Computed values

We ran r2SCAN on Y3Se2SF3 (space group R32) (remark: without LO-TO splitting) and found that its top optical phonon is 364 cm⁻¹.
We ran SevenNet-0 (machine-learned potential) on As<sub>2</sub>In<sub>4</sub>NP (space group R3m, no. 160) (under uniaxial strain of -2% in the [1-100] direction) (remark: without LO-TO splitting) and found that its top optical phonon is 456 cm⁻¹.